When amorphous Se<sub>0.51</sub>As<sub>0.38</sub>Si<sub>0.11</sub> is calculated with HSE06 (remark: a learned potential made the glass), the computed energy gap excluding band tails is 2.217 eV.
When amorphous Sb25Te75 is calculated with r2SCAN+D3 (remark: a learned potential made the glass), the computed energy gap excluding band tails is 0.834 eV.
When amorphous Te<sub>0.578</sub>Se<sub>0.272</sub>Ga<sub>0.09</sub>Si<sub>0.06</sub> is calculated with HSE06 (remark: a learned potential made the glass), the computed energy gap excluding band tails is 1.372 eV.
When amorphous Te<sub>0.73</sub>Si<sub>0.14</sub>Ga<sub>0.13</sub> is calculated with HSE06 (remark: a learned potential made the glass), the computed energy gap excluding band tails is 1.405 eV.
We ran HSE06 on amorphous Se<sub>0.69</sub>As<sub>0.31</sub> (remark: a learned potential made the glass) and found that its computed energy gap excluding band tails is 2.203 eV.
When amorphous Ge39Sb19S35.3Se6.7 is calculated with HSE06 (remark: a learned potential made the glass), the computed energy gap excluding band tails is 1.599 eV.
When amorphous S<sub>0.37</sub>Se<sub>0.37</sub>Ge<sub>0.26</sub> is calculated with r2SCAN+D3 (remark: a learned potential made the glass), the computed energy gap excluding band tails is 2.027 eV.
We ran r2SCAN+D3 on amorphous Ge30Te70 (remark: a learned potential made the glass) and found that its computed energy gap excluding band tails is 0.868 eV.
We ran HSE06 on amorphous As35Te65 (remark: a learned potential made the glass) and found that its computed energy gap excluding band tails is 1.301 eV.
When amorphous Ge35Sb12S53 is calculated with HSE06 (remark: a learned potential made the glass), the computed energy gap excluding band tails is 2.124 eV.
We ran HSE06 on amorphous germanium-arsenic-selenium (30 at.% Ge, 10 at.% As and 60 at.% Se) (remark: a learned potential made the glass) and found that its computed energy gap excluding band tails is 2.255 eV.
We ran HSE06 on amorphous As<sub>0.45</sub>Te<sub>0.42</sub>Sb<sub>0.13</sub> (remark: a learned potential made the glass) and found that its computed energy gap excluding band tails is 1.344 eV.
When amorphous Te<sub>0.45</sub>Ge<sub>0.35</sub>Sb<sub>0.2</sub> is calculated with HSE06 (remark: a learned potential made the glass), the computed energy gap excluding band tails is 1.177 eV.
We ran HSE06 on amorphous Te<sub>0.72</sub>Si<sub>0.17</sub>As<sub>0.11</sub> (remark: a learned potential made the glass) and found that its computed energy gap excluding band tails is 1.485 eV.
We ran HSE06 on amorphous Se<sub>0.46</sub>Ge<sub>0.25</sub>As<sub>0.16</sub>Si<sub>0.13</sub> (remark: a learned potential made the glass) and found that its computed energy gap excluding band tails is 1.966 eV.
When amorphous Ge<sub>0.35</sub>Se<sub>0.295</sub>Si<sub>0.13</sub>Te<sub>0.115</sub>Sb<sub>0.11</sub> is calculated with HSE06 (remark: a learned potential made the glass), the computed energy gap excluding band tails is 1.527 eV.
When amorphous Te<sub>0.59</sub>As<sub>0.26</sub>Ge<sub>0.15</sub> is calculated with HSE06 (remark: a learned potential made the glass), the computed energy gap excluding band tails is 1.395 eV.
When amorphous Te<sub>0.66</sub>Ge<sub>0.34</sub> is calculated with HSE06 (remark: a learned potential made the glass), the computed energy gap excluding band tails is 1.207 eV.
When amorphous Te<sub>0.75</sub>Si<sub>0.1</sub>Ge<sub>0.08</sub>Ga<sub>0.07</sub> is calculated with HSE06 (remark: a learned potential made the glass), the computed energy gap excluding band tails is 1.331 eV.
We ran HSE06 on amorphous Se<sub>0.5</sub>As<sub>0.32</sub>Ge<sub>0.18</sub> (remark: a learned potential made the glass) and found that its computed energy gap excluding band tails is 2.073 eV.
When amorphous Se<sub>0.56</sub>As<sub>0.44</sub> is calculated with r2SCAN+D3 (remark: a learned potential made the glass), the computed energy gap excluding band tails is 1.689 eV.
We ran r2SCAN+D3 on amorphous Se<sub>0.44</sub>Sb<sub>0.24</sub>Ge<sub>0.17</sub>Si<sub>0.15</sub> (remark: a learned potential made the glass) and found that its computed energy gap excluding band tails is 1.437 eV.
When amorphous Se<sub>0.82</sub>Si<sub>0.18</sub> is calculated with HSE06 (remark: a learned potential made the glass), the computed energy gap excluding band tails is 2.542 eV.
We ran HSE06 on amorphous Te<sub>0.68</sub>Ge<sub>0.15</sub>Si<sub>0.12</sub>Ga<sub>0.05</sub> (remark: a learned potential made the glass) and found that its computed energy gap excluding band tails is 1.339 eV.
When amorphous Te<sub>0.43</sub>Ge<sub>0.27</sub>Si<sub>0.17</sub>As<sub>0.13</sub> is calculated with r2SCAN+D3 (remark: a learned potential made the glass), the computed energy gap excluding band tails is 1.130 eV.
We ran r2SCAN+D3 on amorphous Se<sub>0.342</sub>S<sub>0.268</sub>Sb<sub>0.23</sub>Si<sub>0.09</sub>Ge<sub>0.07</sub> (remark: a learned potential made the glass) and found that its computed energy gap excluding band tails is 1.954 eV.
We ran HSE06 on amorphous Se<sub>0.62</sub>Ge<sub>0.21</sub>Sb<sub>0.17</sub> (remark: a learned potential made the glass) and found that its computed energy gap excluding band tails is 2.173 eV.
When amorphous Te<sub>0.399</sub>Se<sub>0.301</sub>Si<sub>0.18</sub>Ge<sub>0.12</sub> is calculated with HSE06 (remark: a learned potential made the glass), the computed energy gap excluding band tails is 1.820 eV.
We ran r2SCAN+D3 on amorphous Se<sub>0.52</sub>As<sub>0.32</sub>Sb<sub>0.16</sub> (remark: a learned potential made the glass) and found that its computed energy gap excluding band tails is 1.538 eV.
When amorphous S<sub>0.632</sub>As<sub>0.22</sub>Te<sub>0.148</sub> is calculated with HSE06 (remark: a learned potential made the glass), the computed energy gap excluding band tails is 2.261 eV.
When amorphous S<sub>0.494</sub>Se<sub>0.266</sub>Si<sub>0.16</sub>Ge<sub>0.08</sub> is calculated with r2SCAN+D3 (remark: a learned potential made the glass), the computed energy gap excluding band tails is 2.433 eV.
When amorphous Se<sub>0.54</sub>As<sub>0.39</sub>Sb<sub>0.07</sub> is calculated with HSE06 (remark: a learned potential made the glass), the computed energy gap excluding band tails is 2.094 eV.